DFT results

Compound	Space group	Case	Theory	Remark	Result
SrIrZnSn	#160	-	PBEsol	-	volume 23.5 Å³/atom
γ2-Mn₅Al₈	-	Zn_Mn defect (next to 6 Al and 6 Mn), sublattice concentration 1/10	HISS	-	density of states within about 0.4 eV of the Fermi level 0.338 states/eV per atom; spin polarisation near the Fermi level -22.14 %; net spin moment of the cell 31.11 μB; largest spin moment on one atom 3.901 μB
Mg₄CuSe₅	#71	-	r²SCAN	-	volume 19.7 Å³/atom
gold (Au)	#229	Zn_Au defect, sublattice concentration 1/54	HSE06	-	substitution energy -0.56 eV
NbCo₄Ag	#216	neutral Nb_Ag defect, 24 atoms per supercell	r²SCAN	-	density of states within about 0.4 eV of the Fermi level 0.951 states/eV per atom; spin polarisation near the Fermi level -32.88 %; net spin moment of the cell 26.1 μB; largest spin moment on one atom 1.806 μB
GaSn₂Sb(1 1 0) surface	#122	11.2 Å thick film	MS-B86bl	doubtful: it includes the strain energy of another functional's geometry	surface energy 0.52 J/m2
BaTbAgTe3	Cmcm	neutral Ag vacancy, 36-atom cell, from the pure elements	PBEsol	not the ground state; doubtful	defect formation energy 0.92 eV
TlCuHfS₃	#63	-	HSEsol	-	calculated widest gap near the Fermi level 1.602 eV; calculated gap between filled and empty levels 1.602 eV
V₂CrS₆	#12	-	HSE06+D3(BJ)	-	calculated band gap 0.00 eV
IrRhPt₄Al₈	#10	-	vdW-DF-C09	doubtful: it includes the strain energy of another functional's geometry	energy of formation -0.94 eV/atom
GeS2	I-42d	Re substituting for Ge, 1 in 10	PBEsol	-	substitution energy 1.61 eV
Pb2CdS3	Immm	(100) surface, 8.0 Å film	TPSS	-	electron affinity 3.14 eV
In₂Ga₆AsPSb₆	#44	-	HSE06	-	calculated band gap 0.58 eV
FePt₂Au	-	slab cut parallel to the (112̄0) plane, approximately 8 Å thick, with Li on the outermost Au sites	LDA	-	work function 4.44 eV
L12 CrNi₃	#221	Mn_Cr defect, sublattice concentration 1/8	r²SCAN	-	density of states within about 0.4 eV of the Fermi level 1.163 states/eV per atom; spin polarisation near the Fermi level 58.08 %; net spin moment of the cell 18.08 μB; largest spin moment on one atom 3.709 μB
Rb₂NaMgF₆	#225	Li_Mg defect, sublattice concentration 1/4	PET-OMAD-S (machine-learned potential)	-	substitution energy 6.03 eV
perovskite lanthanum yttrium oxide(0 0 1) surface	-	5.8 Å thick film	r2SCAN+D3(BJ)-ATM	-	electron affinity 1.90 eV
Ti₃NiAg₂Al₁₅	#8	-	EAM (force field)	doubtful: it relaxed to a cell whose proportions differ from the given one's by over 8%	shear modulus (Hill average) 27.09 GPa; Young's modulus (Hill average) 72.82 GPa; highest zone-centre vibration of the computed cell 291.0 cm⁻¹; energy of mixing from TiNiAl5 and TiAgAl5 in the R3m structure 3.470 meV/atom; Poisson's ratio (Hill average) 0.344; longitudinal speed of sound in a polycrystal 5.399 km/s
InGaSe₃	#11	-	HSE06+D3(BJ)	-	calculated smallest direct gap 1.429 eV; hole mass (harmonic mean over directions) 0.571 m_e
Al₅P₂Sb₃(1 0 0) surface	#119	6.2 Å thick film	r²SCAN	-	ionization energy 5.03 eV
Y₂Ta₂C₃	#2	neutral V_C defect (next to 2 Ta), 35 atoms per supercell	HSE03	-	density of states within about 0.4 eV of the Fermi level 0.412 states/eV per atom
IrAl₃(0 1 0) surface	#63	9.5 Å thick film	HSE12s	-	work function 4.56 eV
BaRhPd2Ga4	R-3m	(11-20) surface, 4.2 Å film	r²SCAN	-	work function 3.74 eV
MgZn₂O₃(112̄0) surface	#164	9.0 Å thick film	r²SCAN	-	surface energy 1.94 J/m2